DFT results

CCSD(T) with measured sublimation enthalpies and rev-vdW-DF2's formation energy of the solid run on the reaction MoO2Br2(g) + 5 SiH3CH3(g) → MoSi2(s) + SiBr2(g) + 2 SiO(g) + 15/2 H2(g) + 5 CH3(g) finished: reaction enthalpy ΔH at T = 298 K = 10.43 eV
ωB97M(2) with measured sublimation enthalpies and rev-vdW-DF2's formation energy of the solid run on reaction 3 Ir(EtCp)(cod)(g) + 5 SiH4(g) → Ir3Si5(s) + 3 cyclo[C(CHCH3)CHCHCHCH](g) + 6 C2H4(g) + 3 C2H2(g) + 5/2 H2(g) + 6 CH4(g), cod: 1,5-cyclooctadiene (remark: the same calculation in ωB97M-V missed its lab check) finished: reaction enthalpy ΔH at T = 298 K = 3.60 eV
ωB97M(2) with measured sublimation enthalpies run on reaction Ru(acac)2(CO)2(g) + 19/2 O2(g) → Ru(s) + 6 CO2(g) + 6 CO(g) + 7 H2O(g), acac: acetylacetonate (remark: the same calculation in ωB97M-V missed its lab check) finished: reaction enthalpy ΔH at T = 298 K = -36.34 eV
ωB97M(2) with measured sublimation enthalpies run on the reaction Rh(cod)Cp(g) + 13 NH3(g) → Rh(s) + 13 HCN(g) + 43/2 H2(g), cod: 1,5-cyclooctadiene (remark: the same calculation in ωB97M-V missed its lab check) finished: reaction enthalpy ΔH at T = 298 K = 22.73 eV
ωB97M(2) with measured sublimation enthalpies run on reaction IrCp(CO)2(g) + 1/6 (CH3)3CNH2(g) → Ir(s) + CpH(g) + 1/6 CH3CCH(g) + 1/6 HCN(g) + 2 CO(g) (remark: the same calculation in ωB97M-V missed its lab check) finished: reaction enthalpy ΔH at T = 298 K = 2.35 eV
ωB97M(2) with measured sublimation enthalpies run on solid molybdenum formation via MoCl5(g) + 5/4 N2H4(g) → Mo(s) + 5/4 N2(g) + 5 HCl(g) (remark: the same calculation in ωB97M-V missed its lab check) finished: reaction enthalpy ΔH at T = 298 K = -1.83 eV
ωB97M(2) with measured sublimation enthalpies and rev-vdW-DF2's formation energy of the solid run on the reaction Co(acac)2(g) + 2 SiH2I2(g) → CoSi2(s) + 3 C2H2(g) + 4 CO(g) + 6 H2(g) + 2 I2(g), acac: acetylacetonate (remark: the same calculation in ωB97M-V missed its lab check) finished: reaction enthalpy ΔH at T = 298 K = 11.97 eV
ωB97M-V with measured sublimation enthalpies and rev-vdW-DF2's formation energy of the solid run on the reaction Ni(EtCp)2(g) + 6 SiH2Cl2(g) → NiSi2(s) + 2 cyclo[C(CCH2)CHCHCHCH](g) + 4 SiHCl3(g) + 7 H2(g) (remark: this method missed its lab check) finished: reaction enthalpy ΔH at T = 298 K = 3.67 eV
ωB97M(2) with measured sublimation enthalpies and rev-vdW-DF2's formation energy of the solid run on reaction NbH3Cp2(g) + 4 SiH3N(CH3)2(g) → NbSi2(s) + 2 cyclo[CH(SiH3)CHCHCHCH](g) + 4 CH3NCH2(g) + 13/2 H2(g) (remark: the same calculation in ωB97M-V missed its lab check) finished: reaction enthalpy ΔH at T = 298 K = 4.82 eV
ωB97M(2) with measured sublimation enthalpies and rev-vdW-DF2's formation energy of the solid run on the reaction Ti(N(CH3)2)4(g) + 2 SiCl4(g) + 2 H2(g) → TiSi2(s) + 4 CH3NCH2(g) + 8 HCl(g) (remark: the same calculation in ωB97M-V missed its lab check) finished: reaction enthalpy ΔH at T = 298 K = 9.99 eV
ωB97M(2) with measured sublimation enthalpies and rev-vdW-DF2's formation energy of the solid run on the reaction TiCpCl3(g) + 15/2 [AlH(CH3)2]2(g) → Al3Ti(s) + AlCp(g) + 10 Al(CH3)3(g) + AlCl3(g) + 15/2 H2(g) (remark: the same calculation in ωB97M-V missed its lab check) finished: reaction enthalpy ΔH at T = 298 K = 5.18 eV